First-principles data

formula	system	theory	remark	result
hydroxylated monoclinic HfO2 (-111) facet with 2.3 terminal OH and 2.3 μ-OH groups per nm²	C atom (in C6H16HfN2; bonded to 3 H and N; C-N 1.45 Å) of the adsorbed product of the step O-H* + O-Hf(NEtMe)3* → (O)2Hf(NEtMe)2* + HNEtMe (earlier: Hf(NEtMe)4 binds at O-H and loses NEtMe as HNEtMe), surface coverage 0.76 nm⁻²	r2SCAN ΔSCF on r2SCAN+rVV10 geometries	not checked against measurements; the product may have lower forms	ΔBE(C 1s) relative to C bonded to 3 H and 1 N in Hf(NEtMe)4(g) -0.14 eV; ΔBE_initial-state(C 1s) vs. C bonded to 3 H and N in Hf(NEtMe)4(g) 0.47 eV; final-state term ΔE_final of the C 1s binding-energy shift from C with 3 H and one N as nearest neighbours in Hf(NEtMe)4 vapour -0.61 eV
Al2O3(0001) (α phase, clean surface)	C atom (in C2H5; bonded to 2 H and C, and to Al of the surface) of reacted ZnEt2 (split into C2H5Zn (on O) and C2H5 (on Al)), surface coverage 0.73 nm⁻²	PBEsol ΔSCF on r2SCAN+rVV10 geometries	not checked against measurements; other products may be lower	core-level C 1s binding-energy shift (relative to C bonded to 2 H, C and Zn in gaseous ZnEt2) -1.72 eV